First-principles data

TlCrGeSeS₃ (space group R-3, #148) / DFT-r2SCAN / formation energy from the elements: -0.64 eV atom⁻¹
CoGaS₃ (space group P321, #150) / r2SCAN+rVV10 / interlayer sliding barrier: 0.18 meV Å⁻² / interlayer slip barrier (harder-to-shear interface if there are two): 0.48 meV Å⁻²
NaCa₃RuO₆ (space group R-3c, #167) / DFT-r2SCAN / shear modulus of elasticity: 63 GPa / modulus of elasticity in tension: 159 GPa
LiCr4N5 (space group C2/m) / DFT-r2SCAN / formation energy from the elements: -0.76 eV atom⁻¹
LiCd11Zn11BO24 (space group P1) / B3LYP / average volume per atom: 13.8 Å³ per atom
TaW₂Co₂NiB₃ (space group P2₁/c, #14), (001)-oriented surface, no spin / DFT-r2SCAN / vacuum work function: 4.26 eV
ZrP2 (space group Pnma), (210) surface / the study of adsorption in HSE06+D4 (starting from r2SCAN's structures) / H adsorption energy (HSE06+D4): -0.01 eV / ΔE_ads(OH) at the HSE06-D4 level: -1.29 eV / HSE06+D4 adsorption energy difference ΔE_H* − ΔE_OH*: 1.28 eV
Sc₄Zr₃WN₈ (space group R-3m, #166), (01-12)-oriented surface / RPBE / ΔE_CO* (RPBE): -1.62 eV
InZr₄N₅ (space group R-3m, #166) / DFT-r2SCAN / K_0: 143 GPa
Ni2GaAlSi (space group P3m1) / DFT-r2SCAN / formation energy from the elements: -0.50 eV atom⁻¹
Zn3BePoTe3 (space group R3m) / r2SCAN+rVV10 / formation energy from the elements: -0.42 eV atom⁻¹
Ac3Co2Ni4B6C3 (space group I4/mmm), (112) surface, no spin / DFT-PBEsol / surface energy: 1.47 J/m2